DFT results

GGA-PBEsol predicts that the (110) face of BaMg3 (Fm-3m) (16.5 Å film) has a surface energy γ of 0.58 J/m^2.
HSE06 gives the (100) face of LaIr2GaGe (P4/nmm) (6.3 Å film) (remark: doubtful: it includes the strain energy of another functional's geometry) a surface energy γ of 1.48 J/m^2.